| compound | symmetry | theory | cell length a [Å] | lattice parameter c [Å] | ρ_calc [g/cc] | average distance from each atom to its closest neighbor [Å] |
|---|---|---|---|---|---|---|
| ordered Hf0.25Zr0.75O2 | R-3m | r²SCAN | 3.593 | 35.21 | 7.342 | 2.196 |